Computed values

When EtSH adsorbed on fluorinated α-Al2O3(0001), with 5.1 terminal F and 5.1 bridging F per nm² (coverage 0.73 per nm², intact) is calculated with r2SCAN+rVV10, the deformation energy of the surface is 0.94 eV, the deformation energy of the adsorbate is 0.02 eV, the interaction energy of the deformed adsorbate and surface is -2.02 eV and the nonlocal dispersion term of the adsorption energy is -0.27 eV.
We ran r2SCAN+rVV10 on CO2 on pristine cubic (bixbyite) Y2O3(111) (not dissociated, surface concentration 0.52E14 cm-2) and found that its deformation energy of the surface is 0.90 eV, its deformation energy of the adsorbate is 2.56 eV, its interaction energy of the deformed adsorbate and surface is -5.17 eV, its nonlocal dispersion term of the adsorption energy is -0.18 eV, its zero-point energy change on adsorption is 0.06 eV and its highest harmonic wavenumber of the adsorbate is 1632 cm-1.
We ran r2SCAN+rVV10 on N2H4 on pristine cubic (bixbyite) In2O3(111) (not dissociated, surface concentration 0.56E14 cm-2) and found that its deformation energy of the surface is 0.16 eV, its deformation energy of the adsorbate is 0.09 eV, its interaction energy of the deformed adsorbate and surface is -1.83 eV, its nonlocal dispersion term of the adsorption energy is -0.23 eV, its zero-point energy change on adsorption is 0.09 eV and its highest harmonic wavenumber of the adsorbate is 3525 cm-1.
We ran r2SCAN+rVV10 on HNEtMe adsorbed on Si(111), with one H on each top Si atom (not dissociated, surface concentration 0.87E14 cm-2) and found that its deformation energy of the surface is 0.01 eV, its deformation energy of the adsorbate is 0.00 eV, its interaction energy of the deformed adsorbate and surface is -0.28 eV and its nonlocal dispersion term of the adsorption energy is -0.20 eV.
We ran r2SCAN+rVV10 on CF adsorbed on α-cristobalite SiO2(101) with 2.4 OSiMe3 and 2.4 OH per nm² (coverage 0.61 per nm², intact) (remark: distant slab atoms move, so it may depend on the cell's size; one of several forms of this termination; at best metastable, as a reacted form is lower in r2SCAN+rVV10) and found that its deformation energy of the surface is 0.09 eV, its deformation energy of the adsorbate is 0.00 eV, its interaction energy of the deformed adsorbate and surface is -0.48 eV, its nonlocal dispersion term of the adsorption energy is -0.17 eV, its zero-point energy change on adsorption is 0.04 eV and its highest harmonic wavenumber of the adsorbate is 1305 cm-1.
We ran r2SCAN+rVV10 on MeOH adsorbed on amorphous Si3N4 with 4.3 F and 4.3 NH per nm² (not dissociated, surface concentration 0.86E14 cm-2) (remark: one small patch, and a learned potential made the glass; the surface is metastable, as it has a lower form) and found that its deformation energy of the surface is 0.57 eV, its deformation energy of the adsorbate is 0.05 eV, its interaction energy of the deformed adsorbate and surface is -1.33 eV, its nonlocal dispersion term of the adsorption energy is -0.18 eV, its zero-point energy change on adsorption is 0.09 eV and its highest harmonic wavenumber of the adsorbate is 3191 cm-1.